Computed values

When a neutral vanadium interstitial in trigonal tantalum vanadium oxide Ta2VO6 (P-31m) (27-atom host supercell, chemical potentials taken from the elemental phases) is calculated with WC (remark: doubtful: it includes the strain energy of another functional's geometry), the formation enthalpy is 0.49 eV.
When a neutral I interstitial (I(i)) in orthorhombic TiBr2I (Amm2) (32-atom simulation cell) is calculated with HSE06+D3(BJ), the calculated maximum gap around the Fermi energy is 1.067 eV and the calculated highest occupied to lowest unoccupied eigenvalue gap is 0.000 eV.
When the (001) surface of HfVGe (P4/nmm) (14.4 Å film) is calculated with LDA, the density of states N(E) averaged over approximately E_F ± 0.2 eV is 1.026 states/eV per atom.
When Li substituting for Ta in TaSi2 (P3212) (1 in 9) is calculated with r2SCAN, the density of states N(E) averaged over approximately E_F ± 0.4 eV is 0.259 states/eV per atom.
We ran v2-sregTM on a neutral Nb vacancy (VNb) (site 5 of 5) in monoclinic TaNb7AsP7 (P2) (32-atom simulation cell) and found that its density of states N(E) averaged over approximately E_F ± 0.4 eV is 0.414 states/eV per atom.
When monoclinic SnSi6C (Cm) is calculated with PBEsol, the E_form is 0.19 eV per atom.
We ran HSE06 on a substitutional W impurity at the Hf site (WHf) (14-fold site) in trigonal Hf2NiCu3Al2 intermetallic (P3m1) (1 in every 8 substituted) and found that its density of states N(E) averaged over approximately E_F ± 0.4 eV is 0.306 states/eV per atom.
When the (010) surface of Sr2Ga2Al (C2/m) (6.9 Å film) is calculated with PBEsol, the average nearest-neighbour interatomic distance is 2.852 Å, the distance between the top and bottom atomic planes of the slab is 5.118 Å and the shortest nearest-neighbor distance is 2.504 Å.
We ran rVV10 on a 2D slab of rhombohedral AlSiTe (R-3m) (1 ML) and found that its calculated minimum vertical band gap is 1.663 eV.
When a 2D slab of monoclinic ZnPSeS2 (C2/m) (1 ML) is calculated with HISS+SOC, the ionization potential is 6.86 eV.
When a (110) film of TaPt (about 9 Å thick ({11-22} on the underlying hexagonal axes)) is calculated with HSE12, the density of states N(E) averaged over approximately E_F ± 0.2 eV is 0.428 states/eV per atom.
When Cd substituting for Al (site 3 of 3) in FeCo6Al5 (C2/m) (1 in 15) is calculated with r2SCAN, the a is 4.026 Å, the lattice parameter b is 12.11 Å, the unit cell dimension c is 5.676 Å, the mean dopant–neighbour distance over the 8 closest atoms is 2.545 Å and the atomic volume change ΔΩ/Ω_0 is 1.801 %.
We ran r²SCAN+rVV10+SOC on perovskite Ti3AlC and found that its density of states N(E) averaged over approximately E_F ± 0.4 eV is 0.630 states/eV per atom.
We ran r²SCAN+D3(BJ) on the (11-20) surface of In4NP3 (P3m1) (10.0 Å film) and found that its CBM depth below vacuum is 4.47 eV.
We ran vdW-DF3-opt1 on a (100) slab of orthorhombic TiBi2 intermetallic (Fddd) (8.6 Å thin film) and found that its density of states N(E) averaged over approximately E_F ± 0.2 eV is 0.856 states/eV per atom.
We ran PBEsol on Ga substituting for Cu in CuCr2O4 (I41/amd) (1 in 4) and found that its density of states N(E) averaged over approximately E_F ± 0.4 eV is 0.441 states/eV per atom, its spin polarisation in the vicinity of the Fermi level is 97.84 %, its total spin moment m_s of the cell is 22 Bohr magnetons and its maximum spin magnetic moment on a single atom is 2.428 Bohr magnetons.
We ran r2SCAN on tetragonal potassium actinium chloride KAcCl4 (P4/mmm) and found that its a is 4.995 Å and its unit cell dimension c is 7.385 Å.
When a substitutional Sr impurity at the La site (SrLa) in orthorhombic lanthanum bismuth telluride LaBiTe (Pnma) (1 in every 8 substituted) is calculated with r2SCAN, the ΔE_sub is 0.93 eV.
We ran LDA on monoclinic platinum cobalt germanide PtCo3Ge4 (Pm) and found that its density of states N(E) averaged over approximately E_F ± 0.4 eV is 0.611 states/eV per atom.
We ran r2SCAN on a neutral Ni-on-In antisite defect (NiIn) (9-fold site) in trigonal La3NiIn5 intermetallic (P31m) (27-atom host supercell, chemical potentials taken from the elemental phases) and found that its formation enthalpy is 0.97 eV.
When a (11-20) slab of rhombohedral HfTaCN (R-3m) (6.3 Å thin film) is calculated with HISS, the density of states N(E) averaged over approximately E_F ± 0.2 eV is 0.338 states/eV per atom.
We ran r2SCAN on tetragonal Ti5Rh4Pd intermetallic (P4/mmm) and found that its density of states N(E) averaged over approximately E_F ± 0.2 eV is 1.117 states/eV per atom.
When hexagonal TaNi7 intermetallic (P-6m2) is calculated with HSE06, the density of states N(E) averaged over approximately E_F ± 0.4 eV is 0.732 states/eV per atom.
When the (11-20) surface of HfTe (P-6m2) (7.4 Å film) is calculated with HSEsol (remark: doubtful: the gap is so narrow that the bands may be crossed or inverted), the calculated minimum vertical band gap is 0.117 eV.
When a sheet of Hf3TiTe8 (R-3m) (1 layer) is calculated with r²SCAN+D3(BJ), the average nearest-neighbour interatomic distance is 2.837 Å, the height difference Δz between the highest and lowest atoms is 3.536 Å and the a is 7.871 Å.
When monoclinic V9Ir intermetallic (C2/m) is calculated with r²SCAN-L, the density of states N(E) averaged over approximately E_F ± 0.2 eV is 1.173 states/eV per atom.
We ran PBEsol+SOC on a substitutional Sb impurity at the Ge site (SbGe) in rhombohedral manganese nickel germanide Mn2Ni3Ge (R-3m) (1 in every 4 substituted) and found that its density of states N(E) averaged over approximately E_F ± 0.4 eV is 0.684 states/eV per atom, its total spin moment m_s of the cell is 34.03 Bohr magnetons, its maximum spin magnetic moment on a single atom is 3.637 Bohr magnetons and its largest magnitude of the atomic orbital moment μ_L is 0.022 Bohr magnetons.
When a substitutional Sb impurity at the Se site (SbSe) (site 2 of 3) in trigonal HfPt2S3Se3 (P3m1) (1 in every 12 substituted) is calculated with rVV10, the calculated highest occupied to lowest unoccupied eigenvalue gap is 0.000 eV.
We ran r2SCAN on VSnS4 (P21/c) and found that its calculated energy gap is 0.00 eV.
We ran r²SCAN+rVV10 on a neutral Te vacancy (VTe) (site 2 of 8) in trigonal tungsten titanium molybdenum telluride W2TiMoTe8 (P3m1) (36-atom simulation cell) and found that its mean outward relaxation of the nearest neighbours around the defect is 0.469 Å and its largest host-atom relaxation distance is 1.735 Å.
We ran LDA on a substitutional O impurity at the F site (OF) (2-fold site) in tetragonal AgBF5 (P4/n) (doped with 10% oxygen) and found that its density of states N(E) averaged over approximately E_F ± 0.4 eV is 0.252 states/eV per atom.
We ran r2SCAN on P substituting for Se (site 3 of 4) in W2RuSe4 (P-1) (1 in 16) and found that its calculated maximum gap around the Fermi energy is 0.538 eV and its calculated highest occupied to lowest unoccupied eigenvalue gap is 0.000 eV.